Simulation summary

| crystal | case | method | remark | result |
|---|---|---|---|---|
| freestanding (001)-oriented ZrO2 thin film 4 cation layers thick, cut from the ferroelectric orthorhombic Pca2_1 phase | polar axis c, with 1 × (F⁻ added on the positive face and O replaced by F on the negative face) per 27 Å² cell | r²SCAN on r²SCAN+rVV10 geometries | not checked against measurements; rough, as the bare film leaves this phase | E(modified film + released H2O) − E(bare film + consumed HF), per pair of charges added to the faces -1.570 eV |
| a free-standing (001) film of 6 cation layers cut from polar orthorhombic (Pca21) Hf0.5Zr0.5O2 | polar axis c, Hf and Zr in alternate planes, with 1 HF taken up on each face per 26 Å² cell, faces named by its polarization as cut | LDA on r²SCAN+rVV10 geometries | not checked against measurements; the film left that phase as it relaxed, and what it became depends on the search; rough, as the bare film leaves this phase | binding energy per adsorbed HF relative to the pristine film (negative for favorable binding) -2.581 eV |
| freestanding (101)-oriented HfO2 thin film 8 cation layers thick, cut from the ferroelectric orthorhombic Pca2_1 phase | polar axis c, with 4 H2O taken up on each face per 36 Å² cell | r²SCAN on r²SCAN+rVV10 geometries | the same calculation in r2SCAN+rVV10 missed its lab check; includes the effect of the field from its faces' net charge; it may have no barrier to the lower form; only metastable | binding energy per adsorbed H2O relative to the pristine film (negative for favorable binding) -1.369 eV |